| Crystal | Space group | System | Theory | Remark | Result |
|---|---|---|---|---|---|
| ScAg₈ | I4/mmm, tetragonal | neutral antisite Sc on the Ag sublattice (Sc_Ag) (next to 11 Ag and 1 Sc), supercell of 27 atoms | r²SCAN+SOC | - | mean density of states in a window of roughly ±0.4 eV centred on E_F 0.491 states/eV per atom |
| Hf4AuC2S | P-6m2 | neutral C vacancy, 32-atom cell | GGA-PBEsol | - | mean density of states in a window of roughly ±0.4 eV centred on E_F 0.449 states/eV per atom |
| Sc4SnC2Se | P-6m2 | neutral Se-on-Sn antisite, 32-atom cell | AM05 | - | mean density of states in a window of roughly ±0.4 eV centred on E_F 0.240 states/eV per atom |
| Si4CGe3 | Pmm2 | - | r²SCAN+SOC | - | mean density of states in a window of roughly ±0.4 eV centred on E_F 0.062 states/eV per atom |
| RuCu4Al5 | Cm | neutral Cu vacancy (next to 6 Al, 3 Cu and 1 Ru), 30-atom cell | r²SCAN | - | mean density of states in a window of roughly ±0.4 eV centred on E_F 0.334 states/eV per atom |
| CaAg₂GeSi | I4mm, tetragonal | neutral antisite Ge on the Si sublattice (Ge_Si), supercell of 25 atoms | r²SCAN | - | mean density of states in a window of roughly ±0.4 eV centred on E_F 0.295 states/eV per atom |
| Rh₂NiGa₃ | P4/mmm, tetragonal | neutral Ni vacancy (V_Ni), supercell of 24 atoms | HSE | - | mean density of states in a window of roughly ±0.4 eV centred on E_F 0.279 states/eV per atom |
| AgCu₂TiS₄ | I4̄2m, tetragonal | - | optPBE-vdW | - | mean density of states in a window of roughly ±0.4 eV centred on E_F 0.660 states/eV per atom |
| TiWMn₄ | F4̄3m, cubic | Mg incorporated on the Ti sublattice (Mg_Ti), 1/4 substitution | AM05 | - | mean density of states in a window of roughly ±0.4 eV centred on E_F 1.387 states/eV per atom |
| Ca6AuAg | I4/mmm | neutral Ca vacancy (13-fold site), 32-atom cell | GGA-PBEsol | doubtful: it relaxed to a cell whose proportions differ from the given one's by over 8% | mean density of states in a window of roughly ±0.4 eV centred on E_F 0.912 states/eV per atom |
| fluorite-type cobalt disilicide | - | Mo incorporated on the Co sublattice (Mo_Co), 1/8 substitution | HSE | - | mean density of states in a window of roughly ±0.4 eV centred on E_F 0.179 states/eV per atom |
| Ru2Al3 | I4/mmm | - | HSE | - | mean density of states in a window of roughly ±0.4 eV centred on E_F 0.200 states/eV per atom |
| YNiCuZn | R3m | neutral Y-on-Cu antisite, 32-atom cell | HISS | - | mean density of states in a window of roughly ±0.4 eV centred on E_F 0.475 states/eV per atom |
| La₂Au₃GaAl₄ | P4̄m2, tetragonal | neutral antisite Al on the La sublattice (Al_La), supercell of 30 atoms | r²SCAN | - | mean density of states in a window of roughly ±0.4 eV centred on E_F 0.407 states/eV per atom |
| CsCl-type ruthenium monosilicide | - | - | WC | - | mean density of states in a window of roughly ±0.4 eV centred on E_F 0.150 states/eV per atom |
| MnRhCoGe | F-43m | - | HSE | - | mean density of states in a window of roughly ±0.4 eV centred on E_F 0.292 states/eV per atom; electron spin polarization in an energy window around E_F 21.29 %; G_VRH 75.01 GPa; polycrystalline Young's modulus (Hill) 194.2 GPa; stiffness matrix element C11 222.5 GPa; stiffness matrix element C12 125.0 GPa |